{"formula": "Ga₉ScY₂", "sg": "P4/mmm", "case": "neutral Ga monovacancy (site 1 of 4), supercell size: 24 atoms", "xc": "EV93", "DOS near EF (about ±0.4 eV) [states/eV per atom]": 0.376}
{"formula": "(100)-oriented AlNiIrY₂ surface", "sg": "Imm2", "case": "film 8.3 angstroms in thickness", "xc": "hybrid DFT (HSE06)", "work function Φ [eV]": 3.4}